wurtzite GaN (P63mc), Ca on Ga's site next to Zn on Ga's site, charge -1, spin 1/2, about Cs symmetry, nucleus: Ga with 4 N at 1.92 to 1.94 Å, 1.92 Å from the atom with the most spin, mean of 2 alike by DD-PBE0 on HSE06 geometries (remark: the isotropic part lacks core polarization) => A_iso(⁶⁹Ga) -91.6 MHz, b(⁶⁹Ga) (axial hf term, A∥ = a + 2b) 1.20 MHz
β-Ga2O3 (C2/m), C on O's site next to S on O's site, charge +1, spin 1/2, on the O site with 3 Ga at a mean 1.91 Å and the O site with 3 Ga at a mean 1.91 Å, about C1 symmetry, nucleus: Ga with 5 O at 1.92 to 2.03 Å, 4.29 Å from the atom with the most spin by DFT-HSE06 (remark: this charge is never the stable one; the isotropic part lacks core polarization) => A_iso(⁶⁹Ga) 22.2 MHz, b(⁶⁹Ga) (axial hf term, A∥ = a + 2b) 3.30 MHz